First-principles data

| Crystal | Symmetry | Case | Theory | Remark | Result |
|---|---|---|---|---|---|
| orthorhombic GaIr4Mn3 | Pmmm | biaxially strained by -0.8% in the (001) plane | DFT (PBEsol) | doubtful | lattice constant a 3.536 Å; lattice constant b 3.818 Å; lattice constant c 7.754 Å; density 15.92 g/cm³; mean distance to the nearest neighbour 2.583 Å; shortest distance from Ga to its first shell of neighbours 2.602 Å |
| orthorhombic Pd5Lu2B4 | Fmmm | - | r2SCAN+SOC | - | formation energy -0.38 eV per atom |
| FeSnAl | I4mm | on the lattice of FeGaAl | HSE03 | - | largest spin moment on one atom 1.360 μB |
| tetragonal MnNiSrGe2 | I-4m2 | biaxially strained by -1% in the (110) plane | GAM | - | density of states within about 0.2 eV of the Fermi level 0.512 states/eV per atom; spin polarisation near the Fermi level 19.43 %; largest spin moment on one atom 3.660 μB |
| monoclinic ordered Sn0.75Ge0.25Te | P2/c | -3% axial strain in the [001] direction | r2SCAN meta-GGA | - | volume 30.9 Å³ per atom |
| hexagonal SnCuLa3Se7 | P63 | - | PET-OMat-S (machine-learned potential) | - | formation energy -1.42 eV per atom |
| tetragonal Co8Ge | I4/mmm | - | r2SCAN meta-GGA | - | volume 11.1 Å³ per atom |
| trigonal MnNaCs2H6 | P-3m1 | biaxially strained by -3% in the (0001) plane | B1WC | doubtful | theoretical band gap 2.36 eV |
| rhombohedral Zr6CBi | R-3 | at the lattice parameters of Zr6CSb | SevenNet-0 (machine-learned potential) | - | shear modulus (Hill average) 14.15 GPa; Young's modulus (Hill average) 40.03 GPa; elastic constant C11 109.7 GPa; elastic constant C12 71.95 GPa; elastic constant C13 59.83 GPa; elastic constant C33 102.6 GPa |
| Ti2Sn | P63/mmc | +2.4% biaxial strain in the (10-10) plane, other dimensions held | N12 | - | theoretical band gap 0.00 eV |
| monoclinic ordered Hf0.5Zr0.5Ag4 | C2/m | +1.2% axial strain in the [100] direction | DFT (PBEsol) | - | density of states within about 0.2 eV of the Fermi level 0.421 states/eV per atom; energy relative to the unstrained cell 0.839 meV/atom; uniaxial stress, positive in tension 1.334 GPa |
| monoclinic PtHfSr2O6 | C2/m | pressure: 20 GPa | HSE03 | - | theoretical smallest direct gap 3.685 eV |